{"compound": "ZnMn3La2Si4", "space_group": "P-4m2, No. 115", "method": "BEEF-vdW", "remark": "doubtful: it includes the strain energy of another functional's geometry", "E_form [eV/atom]": -0.51}
{"compound": "zinc nitride fluoride", "space_group": "I41/amd, No. 141", "method": "RPA@r²SCAN", "E_form [eV/atom]": -0.94}
{"compound": "Au2Bi2O2SSe", "space_group": "P4mm", "system": "on the lattice of Ag2Bi2O2SSe", "method": "rev-vdW-DF2", "calculated bandgap [eV]": 0.00}
{"compound": "Al2Ni2Pd2TiHf", "space_group": "Pmn21, No. 31", "system": "-1% biaxial strain in the (001) plane", "method": "DFT (PBEsol)", "calculated bandgap [eV]": 0.00}
{"compound": "BiSc2NaO6", "space_group": "R3, No. 146", "method": "SevenNet-0 (machine-learned potential)", "bulk modulus B_0 [GPa]": 110}
{"compound": "Nb2Ru5Al", "space_group": "Pmmm", "method": "r2SCAN meta-GGA", "V/N [Å^3/atom]": 14.7}
{"compound": "Pd2Au2In3Sn", "space_group": "Pmm2", "method": "SOGGA", "calculated bandgap [eV]": 0.00}
{"compound": "Zn3Ni2CoIr3Y6", "space_group": "Imm2, No. 44", "method": "r2SCAN meta-GGA", "unit-cell edge length a [Å]": 8.259, "b [Å]": 12.46, "lattice parameter c [Å]": 5.588, "density [g/cm3]": 8.561, "average nearest-neighbour interatomic distance [Å]": 2.639, "shortest Y–neighbor distance in the first coordination shell [Å]": 2.837}
{"compound": "HfCuSi", "space_group": "Pnma", "method": "DFT (PBEsol)", "electronic DOS in a window of about ±0.4 eV centered on the Fermi energy [states/eV per atom]": 0.415}
{"compound": "Ir2TaMg", "space_group": "P4/mmm, No. 123", "method": "HISS+SOC", "calculated bandgap [eV]": 0.00}
{"compound": "BaCdAsF", "space_group": "P4/nmm", "method": "PBEsol+D3(BJ)", "reciprocal of the direction-averaged inverse hole effective mass [mₑ]": 0.349}
{"compound": "CdMgSTe", "space_group": "I-4m2", "method": "AM05", "V/N [Å^3/atom]": 22.9}